Simulation summary

AgAu$_{3}$La$_{2}$Si$_{4}$ [P-4m2], gold-site indium (InAu) (5-fold site), 1 in 12 by r²SCAN -> lattice constant a 4.426 Å, lattice constant c 10.21 Å, mean distance from the doped site to its 5 nearest neighbours 2.670 Å, change in volume per atom 1.099 %
CuO$_{4}$Ra$_{2}$Sc [P4/mmm] by r²SCAN -> lattice constant a 4.202 Å, lattice constant c 7.977 Å
Fe$_{4}$Mn$_{2}$Ni$_{5}$Pd [P2/m] by GGA-PBEsol -> lattice constant a 5.012 Å, lattice constant b 3.568 Å, lattice constant c 7.931 Å
CNbSnV [P-6m2] by r²SCAN -> lattice constant a 3.173 Å, lattice constant c 13.43 Å, density 7.786 g/cm³, mean distance to the nearest neighbour 2.310 Å, shortest distance between two atoms 2.059 Å
P$_{4}$PdSr$_{3}$ [Immm], strontium-site calcium (CaSr) (8-fold site), 1 in 12 by r²SCAN -> lattice constant a 4.639 Å, lattice constant b 5.527 Å, lattice constant c 15.21 Å, mean distance from the doped site to its 8 nearest neighbours 3.091 Å, change in volume per atom -0.847 %
GaAlBN3 [Cc] by HSE -> lattice constant a 8.827 Å, lattice constant b 5.109 Å, lattice constant c 5.565 Å
ordered Ba$_{0.125}$Sr$_{0.875}$TiO$_{3}$ [Pm-3m], strontium-site yttrium (YSr) (site 3 of 3), 1 in 7 by r²SCAN -> lattice constant a 7.834 Å, change in volume per atom -0.538 %
As$_{2}$BaO$_{11}$Ta$_{2}$ [R-3m], arsenic-site germanium (GeAs), 25% Ge by r²SCAN -> lattice constant a 5.477 Å, lattice constant c 28.84 Å, change in volume per atom 0.387 %
B-type Sc2O3 [C2/m] by HSE -> lattice constant a 13.23 Å, lattice constant b 3.189 Å, lattice constant c 7.982 Å
Fe6Pt3PdNi2 [P4/mmm], Co substituting for Fe (site 1 of 3), 16.7% Co by GGA-PBEsol -> lattice constant a 2.630 Å, lattice constant c 21.69 Å, mean distance from the doped site to its 12 nearest neighbours 2.570 Å, change in volume per atom -0.516 %
ordered Cd$_{0.6}$Zn$_{0.4}$S$_{0.4}$Se$_{0.6}$ [R3m] by r²SCAN -> lattice constant a 4.113 Å, lattice constant c 51.06 Å
Gd$_{3}$O$_{6}$Y [R-3] by GGA-PBEsol -> lattice constant a 9.656 Å, lattice constant c 11.33 Å
Fe$_{4}$Ni$_{5}$Pt$_{4}$ [I4/m] by r²SCAN -> lattice constant a 9.423 Å, lattice constant c 3.716 Å, density 13.05 g/cm³, mean distance to the nearest neighbour 2.490 Å, mean distance from Fe to its 12 nearest neighbours 2.615 Å
MgScNi [Cmcm] by r²SCAN -> lattice constant a 3.370 Å, lattice constant b 17.62 Å, lattice constant c 3.759 Å, density 3.808 g/cm³, mean distance to the nearest neighbour 2.589 Å, shortest distance between two atoms 2.438 Å
La$_{2}$P$_{2}$PdPt [P-6m2], phosphorus-site selenium (SeP) (next to 3 Pd), 1 in 8 by r²SCAN -> lattice constant a 4.259 Å, lattice constant c 8.169 Å, mean distance from the doped site to its 3 nearest neighbours 2.588 Å, change in volume per atom 0.994 %
ordered Mg$_{0.75}$Hg$_{0.25}$Te [P-43m], tellurium-site iodine (ITe), 1 in 16 by r²SCAN -> lattice constant a 6.527 Å, mean distance from the doped site to its 4 nearest neighbours 3.090 Å, change in volume per atom 1.654 %
Ag2HgSe2 [P-1] by r²SCAN -> lattice constant a 4.413 Å, lattice constant b 4.416 Å, lattice constant c 6.735 Å
Nb2MoVS8 [Pmm2], As substituting for S (next to 1 Mo and 2 Nb), 6.25% As by rVV10 -> lattice constant a 3.305 Å, lattice constant b 12.25 Å, lattice constant c 5.718 Å, mean distance from the doped site to its 3 nearest neighbours 2.645 Å, change in volume per atom 0.203 %
Li7AuN2 [Cmmm], O substituting for N, 1 in 12 by r²SCAN -> lattice constant a 6.342 Å, lattice constant b 10.38 Å, lattice constant c 3.832 Å, mean distance from the doped site to its 7 nearest neighbours 1.987 Å, change in volume per atom -1.013 %
AlCNb$_{2}$ MAX phase, aluminum-site tin (SnAl), 1 in 8 by r²SCAN -> lattice constant a 3.117 Å, lattice constant c 13.98 Å, mean distance from the doped site to its 12 nearest neighbours 3.015 Å, change in volume per atom 0.999 %
Au$_{5}$Bi$_{4}$Cu [I4] by GGA-PBEsol -> lattice constant a 8.590 Å, lattice constant c 5.951 Å, density 14.25 g/cm³, mean distance to the nearest neighbour 2.749 Å, shortest distance between two atoms 2.631 Å
Pd2AgSe4 [I41/amd], Au substituting for Ag, 1 in 4 by GGA-PBEsol -> lattice constant a 7.533 Å, lattice constant c 10.62 Å, mean distance from the doped site to its 4 nearest neighbours 2.555 Å, change in volume per atom -0.079 %
N$_{2}$OTaY [Pnma] by HSE -> lattice constant a 5.683 Å, lattice constant b 7.792 Å, lattice constant c 5.494 Å, density 8.569 g/cm³, mean distance to the nearest neighbour 2.101 Å, shortest distance between two atoms 2.046 Å
Bi$_{3}$Br$_{2}$NaO$_{4}$ [Amm2], oxygen-site sulfur (SO), 1 in 12 by r²SCAN -> lattice constant a 5.645 Å, lattice constant b 5.654 Å, lattice constant c 12.83 Å, mean distance from the doped site to its 4 nearest neighbours 2.587 Å, change in volume per atom 4.102 %
AlInLa [Pnma], indium-site thallium (TlIn), 12.5% Tl by r²SCAN -> lattice constant a 7.640 Å, lattice constant b 4.665 Å, lattice constant c 8.822 Å, mean distance from the doped site to its 4 nearest neighbours 2.923 Å, change in volume per atom 0.078 %
CuRhSi$_{2}$Zr [I-4m2] by r²SCAN -> lattice constant a 3.774 Å, lattice constant c 10.33 Å, density 7.082 g/cm³, mean distance to the nearest neighbour 2.451 Å, shortest distance between two atoms 2.305 Å
orthorhombic P$_{2}$W, tungsten-site rhodium (RhW), 1 in 12 by r²SCAN -> lattice constant a 3.186 Å, lattice constant b 11.18 Å, lattice constant c 4.988 Å, mean distance from the doped site to its 7 nearest neighbours 2.526 Å, change in volume per atom 0.117 %
L12-ordered CoPt$_{3}$, cobalt-site rhodium (RhCo), 1 in 8 by r²SCAN (remark: doubtful) -> lattice constant a 3.874 Å, mean distance from the doped site to its 12 nearest neighbours 2.758 Å, change in volume per atom 0.358 %
delafossite AgInO$_{2}$ [R-3m], indium-site manganese (MnIn), 1 in 7 by r²SCAN -> lattice constant a 3.263 Å, lattice constant c 18.90 Å, mean distance from the doped site to its 6 nearest neighbours 2.052 Å, change in volume per atom -2.308 %
GeHf$_{2}$ [I4/mcm], germanium-site antimony (SbGe), 1 in 8 by r²SCAN -> lattice constant a 6.628 Å, lattice constant c 5.334 Å, mean distance from the doped site to its 10 nearest neighbours 2.865 Å, change in volume per atom 1.756 %
AgIn, (100) film, about 13 Å thick (on the ordered crystal's own axes) by GGA-PBEsol -> lattice constant a 4.515 Å, lattice constant b 5.559 Å, mean distance to the nearest neighbour 2.787 Å, height between the outermost atoms 10.97 Å
CoO$_{6}$RuSr [P312] by r²SCAN -> lattice constant a 5.030 Å, lattice constant c 5.298 Å